First-principles data

[r2SCAN+rVV10] Fe(110) with an adatom, added Fe atom (originally bonded to 4 Fe) carrying 2 Cl, surface unit cell of 1.44 nm² (remark: a state may be metastable): Bader charge on Fe = 0.55 e, sum of the Bader charges of the ligands = -1.30 e, displacement of the Fe atom toward the vacuum = 0.05 Å, shortest surface bond of the Fe atom = 2.29 Å, residual coordination number of the Fe atom to the surface = 4